DFT results

Ca3Au3In [Pnma] / DFT-PBEsol / shear modulus: 22 GPa / Young's modulus: 58 GPa
Ca3LaCr2Ti2O12 [P1] / r2SCAN+U / shear modulus: 107 GPa / Young's modulus: 269 GPa
CrHf15O32 [P1] / DFT-r2SCAN / shear modulus: 100 GPa / Young's modulus: 253 GPa
Ca2BiF2 [I4/mmm] / DFT-r2SCAN / shear modulus: 27 GPa / Young's modulus: 69 GPa
AcTiO3 [Pm-3m] / r2SCAN+rVV10 / shear modulus: 80 GPa / Young's modulus: 210 GPa
Hg2GeTe4 [I-4] / r2SCAN+rVV10 / shear modulus: 16 GPa / Young's modulus: 42 GPa
BaY2S4 [Pnma] / DFT-r2SCAN / shear modulus: 35 GPa / Young's modulus: 88 GPa
ZnAlON [Pmn21] / r2SCAN+rVV10 / shear modulus: 85 GPa / Young's modulus: 221 GPa
Ra4SrHf5O15 [R-3m] / DFT-r2SCAN / shear modulus: 107 GPa / Young's modulus: 265 GPa
platinum(II) sulfide [R-3m] / r2SCAN+rVV10 / shear modulus: 35 GPa / Young's modulus: 91 GPa
SmMn6Ge6 [P6/mmm] / DFT-r2SCAN / shear modulus: 92 GPa / Young's modulus: 223 GPa
WAs2 [C2/m] / DFT-r2SCAN / shear modulus: 95 GPa / Young's modulus: 239 GPa
GdAgTe2 [P-421m] / r2SCAN+rVV10 / shear modulus: 22 GPa / Young's modulus: 57 GPa
Mg4V2O9 [P-3c1] / r2SCAN+U / shear modulus: 74 GPa / Young's modulus: 194 GPa
YbSn [P4/mmm] / DFT-r2SCAN / shear modulus: 30 GPa / Young's modulus: 75 GPa
Ir2Zn5 [C2/c] / DFT-r2SCAN / shear modulus: 48 GPa / Young's modulus: 129 GPa
Ge2Te3 [C2/c] / r2SCAN+rVV10 / shear modulus: 7 GPa / Young's modulus: 18 GPa
Ta2NbC3 [Immm] / DFT-r2SCAN / shear modulus: 227 GPa / Young's modulus: 555 GPa
SrMo5O8 [P21/c] / DFT-r2SCAN / shear modulus: 96 GPa / Young's modulus: 245 GPa
Lu2ZrO5 [P-1] / DFT-r2SCAN / shear modulus: 80 GPa / Young's modulus: 206 GPa
ordered TmGe0.75Si0.25 [Pmm2] / DFT-r2SCAN / shear modulus: 65 GPa / Young's modulus: 159 GPa
Ba2La2O5 [Pnma] / r2SCAN+rVV10 / shear modulus: 26 GPa / Young's modulus: 69 GPa
ErCu3Se3 [P-31m] / DFT-r2SCAN / shear modulus: 28 GPa / Young's modulus: 74 GPa
HfTiInN [P-3m1] / DFT-r2SCAN / shear modulus: 100 GPa / Young's modulus: 246 GPa